{"formula": "AlBaSi2Zn", "sg": "I-4m2, no. 119", "xc": "GGA-PBEsol", "elastic constant C33 [GPa]": 80.28, "elastic constant C44 [GPa]": 47.64, "Poisson's ratio (Hill average)": 0.303, "longitudinal speed of sound in a polycrystal [km/s]": 4.791, "transverse speed of sound in a polycrystal [km/s]": 2.546, "elastic Debye temperature [K]": 310.7}